First-principles data

Bi$_4$I (space group C2/m, monoclinic)
functional: r²SCAN+rVV10
worst-axis ρ$_{0λ}$: 119 ×10⁻¹⁶ Ω m²

Rb2LiAlBi2 (space group Ibam)
functional: r²SCAN+rVV10
centroid of the occupied Bi 6p PDOS (E$_{VBM}$ = 0): -1.52 eV